DFT results

monoclinic ZrO2 (P2_1/c), N_{O}-H_{i} complex, charge 0, on the O site with 3 Zr at 2.05 to 2.16 Å, atom: O with 4 Zr at 2.13 to 2.28 Å and 1 N at 2.60 Å, 2.6 Å from the defect | HSE06 ΔSCF on r2SCAN geometries (remark: such values missed their lab check) | core-level O 1s binding-energy shift (relative to the same site in the perfect crystal) -0.14 eV | core-level O 1s binding-energy shift (relative to the mean over O's sites in the perfect crystal) 0.11 eV
gaseous Co(NMe2)2⁻, anion of: bis(dimethylamido)cobalt | ωB97M-V//ωB97X-D3(BJ) | ground-state spin multiplicity 3
Si0.5Ge0.5(100)-(2×1) with the dangling bond of every dimer atom saturated by one H, surface Ge atom (bonded to H and 2 Si, and to F of the adsorbate; level with the adsorbate-free surface's top heavy atom) beside reacted XeF2 (split into Xe (with no bond to the surface), F (on Si) and F (on Ge)), surface coverage 0.82 nm⁻² | r2SCAN ΔSCF on r2SCAN+rVV10 geometries (remark: its lab check passed, but had no case like this; one random arrangement of the alloy; a 3p hole stands in for the 3d one; other products may be lower) | core-level Ge 3d5/2 binding energy (from the vacuum level of the adsorbate-free surface, calibrated to one measured line) 34.67 eV | core-level Ge 3d5/2 binding-energy shift (relative to the substrate's own line) 1.04 eV | initial-state part of the Ge 3d5/2 shift (relative to the substrate's own line) 0.47 eV | final-state (screening) part of the Ge 3d5/2 shift (relative to the substrate's own line) 0.57 eV
H-saturated Si(110) (one H bonded to each top Si atom) after 2.4 HF per nm² have been adsorbed, 1.25 nm² slab cell | r2SCAN+rVV10 (remark: a rebuilt layer, which a real surface needn't reach) | mean Bader charge (added F bonded to 1 Si) -0.87 e | mean F-Si bond length (added F bonded to 1 Si) 1.582 Å
Rh(cyclo[CCHCHCHCH]) on the Rh(111) surface | rev-vdW-DF2 (remark: this method missed its lab check) | formation energy (against Rh(s), CH4(g) and H2(g)) 5.52 eV
gaseous RuH(PF3)2⁻, singlet, anion of: hydridobis(trifluorophosphine)ruthenium | PBE0-D3(BJ)//ωB97X-D3(BJ) | electronic energy of the triplet relative to the singlet 0.42 eV
amorphous In-Ga mixed oxide with a molar In-to-Ga ratio of 1:5, O atom (bonded to 1 In and 2 Ga; 2.50 Å from the defect) at an O vacancy holding one H (charge -1; as H on metal; the missing O was bonded to 1 In and 3 Ga; nearest metals Ga at 1.5 Å, Ga at 2.1 Å, Ga at 2.1 Å, In at 2.3 Å and In at 3.5 Å) | LAK on r2SCAN geometries (remark: such values missed their lab check; a learned potential made the glass; metals trap two of the electrons, and in HSE06 such forms are almost never as stable as charge +1) | quadrupole coupling C_Q of ¹⁷O 3.22 MHz
TiN(001)/m-HfO2(010)/TiN(001) stack with 3.7 extra O atoms per nm², interstitial O (2.3 Å into the electrode from the electrode's outer plane; nearest its centre are O at 0.0 Å, Ti at 2.1 Å and Ti at 2.1 Å) in a stack | PBEsol on r2SCAN geometries (remark: atoms' shifts narrowly missed their lab check; one small model of the interface; includes a wider rearrangement of the stack; atoms move off their sites) | initial-state Ti 2p binding-energy shift caused by the defect (one atom 2.1 Å from the defect's centre, the 3rd highest in value of 3 sorts there) -0.02 eV | initial-state Ti 2p binding-energy shift caused by the defect (one atom 2.1 Å from the defect's centre, the 2nd highest in value of 3 sorts there) 0.05 eV | initial-state Ti 2p binding-energy shift caused by the defect (one atom 2.1 Å from the defect's centre, the highest in value of 3 sorts there) 0.18 eV | initial-state Ti 2p binding-energy shift caused by the defect (one atom 2.2 Å from the defect's centre) 0.11 eV | initial-state Ti 2p binding-energy shift caused by the defect (one atom 2.3 Å from the defect's centre) 0.12 eV | initial-state N 1s binding-energy shift caused by the defect (one atom 2.5 Å from the defect's centre) 0.28 eV